DFT results

LiZnPS4 (lithium zinc thiophosphate) [I-4]
functional: r2SCAN meta-GGA
formation energy: -0.79 eV per atom

FeTiO3 (iron(II) titanate) [Cc]
functional: r2SCAN+U
formation energy: -2.57 eV per atom
experiment: FeTiO3 (ilmenite, R-3): formation enthalpy -2.584 eV/atom (298 K)

Ga2S3 (gallium(III) sulfide) [R-3c]
functional: HSE06 hybrid DFT
formation energy: -0.60 eV per atom
experiment: Ga2S3 (Cc): formation enthalpy -122.8 kcal/mol (298 K)

BaLaMgRuO6 [I-4]
functional: r2SCAN+rVV10
formation energy: -2.72 eV per atom

Sr2Ge (distrontium germanide) [Fm-3m]
functional: r2SCAN meta-GGA
formation energy: -0.65 eV per atom

LiAgF2 [C2/m]
functional: r2SCAN meta-GGA
formation energy: -2.14 eV per atom

RaHfO3 [Pm-3m]
functional: r2SCAN meta-GGA
formation energy: -3.57 eV per atom

La3Ni2Ge2 [Immm]
functional: r2SCAN meta-GGA
formation energy: -0.69 eV per atom

Ga3VO7 [R3m]
functional: r2SCAN+U
formation energy: -2.20 eV per atom

ordered K0.8Na0.2Cl [R-3m]
functional: r2SCAN+rVV10
formation energy: -2.25 eV per atom

Cd3SiO5 [P4/nmm]
functional: r2SCAN meta-GGA
formation energy: -1.89 eV per atom

CsO2 (cesium superoxide) [C2/m]
functional: r2SCAN meta-GGA
formation energy: -0.96 eV per atom
experiment: CsO2 (I4/mmm): formation enthalpy -286 kJ/mol (298 K)

Fe6Ge2B [P-62m]
functional: r2SCAN meta-GGA
formation energy: -0.10 eV per atom

Rb2KMg3H9 [R-3m]
functional: r2SCAN meta-GGA
formation energy: -0.33 eV per atom

BaTe2 (barium ditelluride) [I4/mcm]
functional: r2SCAN meta-GGA
formation energy: -1.43 eV per atom

Tl2Sr(CO3)2 [R-3m]
functional: r2SCAN meta-GGA
formation energy: -1.76 eV per atom